DFT results

- CH₂CHCH₂ on the (110) surface of molybdenum precovered with 10.7 oxygen atoms per nm², cell cross-section 1.12 nm^2: rev-vdW-DF2 (remark: the layer rearranges into a higher form than its reference, and a lower one may exist; the layer has a lower arrangement that the search missed) net adsorbate charge (Bader partitioning of the electron density) -0.55 e, adsorbate-induced work function change -0.37 eV, highest harmonic wavenumber of the adsorbate 3064 cm^-1
- OCH3 adsorbed on α-cristobalite SiO2(101) with 4.9 single silanols per nm², coverage 0.61 per nm², intact: r²SCAN+rVV10 Bader net charge on the adsorbed molecule or its fragments 0.03 e, vacuum level shift ΔE_vac due to adsorption -0.37 eV, adsorbate spin magnetic moment from Hirshfeld partitioning (absolute value) 0.98 μB